Calculated properties

Formula & Symmetry & System & Method & Wavenumber of the lowest-lying optical phonon at the Brillouin zone centre (negative if imaginary) [cm-1] \\
\hline
TiMoCo$_4$ & F$\bar{4}$3m & - & SevenNet-l3i5 (machine-learned potential) & -33.23 \\
rock-salt TiN & Fm-3m & -0.75% uniaxial strain along [111] & MEAM (force field) & 546.8 \\